DFT results

Within PBEsol, CdZn2Se3 (No. 44) (pressure: 2 GPa) is found to have a min. optical phonon freq. at Γ (imag. as negative) of 46.06 cm-1.